tetragonal Sr₂FeO₄ (space group I4/mmm), j: 1.15, double counting: following, bands: r2scan, kelvin: 600, wavelength: 633
functional: r2SCAN+DMFT at 600 K with J = 1.15 eV and no U on the anions, paramagnetic, from the conductivity under 0.5 eV
effective plasma frequency ωp from the DMFT optical spectral weight below 0.5 eV: 1.57 eV

trigonal SrPdTeO₆ (space group P312)
functional: a photodiode's simulation (drift-diffusion, with HSE06's gap and AMSET on r2SCAN's bands)
efficiency-bandwidth product: 0.00 GHz
quantum efficiency η at λ = 355 nm: 0.00 %

MgMo2O4 (space group Fd-3m)
functional: Boltzmann equation in r2SCAN+U
remark: without scattering by spins
lattice thermal conductivity anisotropy κ_max/κ_min at 300 K (r2SCAN+U, BTE): 1.00
lattice thermal conductivity along the least conductive direction at 300 K (BTE, r2SCAN+U): 30.79 W m-1 K-1
κl,avg at T = 300 K from r²SCAN+U: 30.79 W m-1 K-1

trigonal S (space group P3₂21)
functional: perturbation theory for the dielectric response (r2SCAN)
ε∞ (polaron model input): 5.50

monoclinic Rb₄V₂O₇ (space group C2/m)
functional: r2SCAN+U with independent particles and r2SCAN+U's gap, at 589 nm
birefringence Δn at 589 nm for a photon energy below the direct gap: 0.120
refractive index at 589 nm (for photon energies below the direct gap): 1.89

cubic Ti₆Al₂H (space group Fm3̄m)
functional: DFT-r2SCAN
theoretical energy band gap: 0.00 eV

cubic La₂Rh₆B (space group Fm3̄m)
functional: DFT-r2SCAN
theoretical energy band gap: 0.00 eV

TiIr3Al2 (space group P4/mmm)
functional: a learned potential, Reuss's bound at 300 K, on a structure that the potential relaxed and DFT didn't
Reuss bulk modulus at 300 K from a machine-learning interatomic potential: 237.3 GPa

triclinic In₅SnSb₃Te (space group P1), (031̄) surface plane
functional: DFT-r2SCAN
E_surf: 0.43 J/m2

AgMg3Se4 (space group I-42m)
functional: r2SCAN+rVV10
mean atomic volume: 26.1 A^3/atom

Nb5Sb4 (space group I4/m), (210) surface
functional: DFT-PBEsol
remark: perhaps lowered by a distortion
E_surf: 1.12 J/m2

orthorhombic Ag₂AsSe₃ (space group Imm2), (100) surface plane
functional: DFT-r2SCAN
E_surf: 0.23 J/m2

cubic KBaGdWO₆ (space group F4̄3m)
functional: DFT-r2SCAN
mean atomic volume: 14.8 A^3/atom

Rb2Zn3S4 (space group Ibam)
functional: DFT-r2SCAN
theoretical smallest valence-to-conduction band separation at the same k-point: 3.29 eV

orthorhombic Pb₂ZrS₄ (space group Pbam)
functional: DFT-r2SCAN
elastic shear modulus: 18 GPa
E: 46 GPa

Ca3AsP2 (space group P-62m)
functional: QSGW with the vertex
fundamental gap from vertex-corrected quasiparticle self-consistent GW: 1.42 eV
minimum direct band gap from QSGW with vertex corrections: 2.12 eV

tetragonal Sr₅Cu₂O₈ (space group I4/mmm)
functional: Boltzmann equation in r2SCAN+U
wave-like tunneling fraction of the lattice thermal conductivity at 300 K from the Boltzmann transport equation with r2SCAN+U: 9.13 %
lattice thermal conductivity anisotropy κ_max/κ_min at 300 K (r2SCAN+U, BTE): 1.20
lattice thermal conductivity along the least conductive direction at 300 K (BTE, r2SCAN+U): 4.52 W m-1 K-1
mean phonon Γ/ω at 300 K (r2SCAN+U BTE): 2.45 %
Tr(κph)/3 at 300 K from the phonon Boltzmann equation at the r2SCAN+U level: 4.81 W m-1 K-1

A15 Mo3Sn (space group Pm-3n)
functional: the bands' velocities (r2SCAN, with PBEsol's spin-orbit correction)
ħω_p (r2SCAN, incl. any SOC correction): 5.27 eV

cubic BaPt₆P₂ (space group Pa3̄)
functional: r2SCAN, for the best-conducting or the mean polarisation
remark: above a zero of ε1 at 0.96 eV that is too damped to count
lowest plasmon energy for the electric field along the most conductive direction or averaged over directions: 23.55 eV

cubic Nb₃Mo (space group Fm3̄m)
functional: DFT-PBEsol
lowest principal resistivity ρ_min at 300 K (phonon scattering only): 9.59 μΩ cm
electrical resistivity anisotropy ratio (max/min): 1.00
ρph(77 K) from Ziman's resistivity formula: 1.33 μΩ cm
phonon-limited temperature coefficient of resistivity α (300 K): 0.368 % per K
Drude relaxation time at 300 K: 6.7 fs
Drude plasma frequency ωp from PBEsol: 8.75 eV

cubic Mo₃Fe₃C (space group Fd3̄m)
functional: DFT-r2SCAN
max. atomic moment: 2.78 Bohr magnetons
volume magnetization μ0M: 1.01 T
spin polarization ratio at the Fermi energy (absolute value): 15 %
energy by which FM order is favored over the best competing order: 128 meV per magnetic atom

monoclinic Mg₂HfO₄ (space group C2/m)
functional: a fit to the RPA's screening (on r2SCAN's bands)
screening parameter μ: 1.37 Å⁻¹

zircon-type TaBO₄
functional: an optimally tuned hybrid (PBE-based, with a spin-orbit correction)
excess of the minimum direct energy gap over Eg as predicted by the optimally tuned hybrid: 0.05 eV

orthorhombic Cu₂CdIn₂Se₅ (space group C222₁), (101) surface plane
functional: DFT-r2SCAN
E_surf: 0.40 J/m2